Calculated properties

one V atom on free-standing monolayer 1H-NbS2 with two S vacancies, one in each face and as close as they can be by r2SCAN+rVV10 on rev-vdW-DF2 geometries (remark: not checked against measurements; noisy, as this method makes the sheet falsely magnetic; a lower state that displaces an atom of the sheet isn't counted; a site away from the opening is lower) -> barrier to pass through the sheet from its deepest site 2.33 eV
interstitial Rh in amorphous Ta50Si20N30, geometry-optimized from the largest cavities, site average by PBEsol on r2SCAN geometries (remark: the same calculation in r2SCAN missed its lab check; a learned potential made the glass; the glass settled further at some sites; single hops understate the barrier to diffusion) -> barrier of the easiest single hop 1.30 eV, solution energy at the easiest hop's saddle (against bulk Rh) 0.63 eV